DFT results

compound, symmetry, system, method, remark, formation energy [eV per atom], measured
In3PAs2, C2221, -, SevenNet-0 (machine-learned potential), -, -0.2, -
HfZrSeSO4, -, free-standing 2D crystal, SevenNet-0 (machine-learned potential), -, -2.2, -
CdZnSnO4, Imma, -, SevenNet-0 (machine-learned potential), -, -1.4, -
La4AgAuCu2Se8, P2, -, DFT-PBEsol, -, -1.3, -
Mg2SO, I-42d, -, MACE-MPA-0 (machine-learned potential), -, -1.9, -
BiSbTe3, R3m, -, LDA+SOC, doubtful: it includes the strain energy of another functional's geometry, -0.1, -
Y2O3 (yttrium oxide), R-3c, -, DFT-PBE, -, -3.6, "Y2O3 (cubic, Ia-3): formation enthalpy = -455.4 kcal/mol (298 K)"
Zr2NiZnGe2, Immm, -, DFT-PBEsol, -, -0.7, -
Na6MnCl8, Fm-3m, -, PET-OMat-S (machine-learned potential), -, -1.8, -
Hf3SSe5, R3, -, optB88-vdW, -, -1.5, -
LiInO2, I41/amd, -, MACE-MPA-0 (machine-learned potential), -, -1.9, -
CsRbTi4C2P2, I4mm, -, DFT-r2SCAN, -, -0.6, -